Simulation summary

Crystal	Case	Theory	Remark	Result
gaseous HfCp	name: (cyclopentadienyl)hafnium	binary-encounter-Bethe (BEB) theory on Hartree-Fock orbitals with an ωB97M-V threshold	not checked against measurements; its ionization threshold is unsure	k_ion (Maxwellian electrons, kBT = 2 eV) 3.8e-15 m³/s; k_ion (Maxwellian electrons, kBT = 3 eV) 1.5e-14 m³/s
gaseous ZnCl2(NMe3)	name: dichloro(trimethylamine)zinc	binary-encounter-Bethe (BEB) theory on Hartree-Fock orbitals with an ωB97M-V threshold	not checked against measurements	k_ion (Maxwellian electrons, kBT = 2 eV) 3.3e-16 m³/s; k_ion (Maxwellian electrons, kBT = 3 eV) 3e-15 m³/s
gaseous BMe3(SMe2)	name: (dimethyl sulfide)trimethylboron	binary-encounter-Bethe (BEB) theory on Hartree-Fock orbitals with an ωB97M-V threshold	not checked against measurements	k_ion (Maxwellian electrons, kBT = 2 eV) 4.3e-16 m³/s; k_ion (Maxwellian electrons, kBT = 3 eV) 3.7e-15 m³/s; k_ion (Maxwellian electrons, kBT = 5 eV) 2.5e-14 m³/s; k_ion (Maxwellian electrons, kBT = 10 eV) 1.4e-13 m³/s
gaseous CrO2Me2	name: dimethyldioxochromium	binary-encounter-Bethe (BEB) theory on Hartree-Fock orbitals with an ωB97M-V threshold	not checked against measurements; its ionization threshold is unsure	k_ion (Maxwellian electrons, kBT = 2 eV) 9.5e-17 m³/s; k_ion (Maxwellian electrons, kBT = 3 eV) 1.1e-15 m³/s